DFT results

Q: What does DFT (r2SCAN) give for Mo self-diffusion along the Σ9 (221)[1-10] symmetric tilt grain boundary in bcc Mo (remark: this method missed its lab check)?
A: The migration barrier of the Mo vacancy (along [1-10]) is 0.05 eV, the migration barrier of the Mo vacancy (along [11-4]) is 1.63 eV, the migration barrier of the Mo self-interstitial (along [1-10]) is 0.70 eV and the migration barrier of the Mo self-interstitial (along [11-4]) is 1.53 eV.